Computed values

* C in Fd-3m, Hg on C's site, charge -1, spin 1/2, about C3v symmetry: r²SCAN on HSE06 geometries net spin on all the C atoms 0.85 electrons, net spin on all the Hg atoms 0.15 electrons
* 3C-SiC in F-43m, P on Si's site next to interstitial H, 3C polytype, charge +1, spin 1/2, about C3v symmetry: r²SCAN on HSE06 geometries (remark: this charge is never the stable one) net spin on all the C atoms 0.30 electrons, net spin on all the H atoms 0.04 electrons, net spin on all the P atoms 0.37 electrons, net spin on all the Si atoms 0.29 electrons
* m-HfO2, tin replacing hafnium complexed with carbon replacing oxygen, q = +1, S = 1/2, 3-fold coordinated O site with a mean Hf–O distance of 2.08 Å, approximate C1 symmetry: DD-PBE0 on HSE06 geometries (remark: this charge is never the stable one) net spin on all the C atoms 0.68 electrons, net spin on all the Hf atoms 0.11 electrons, net spin on all the O atoms 0.22 electrons, net spin on all the Sn atoms -0.01 electrons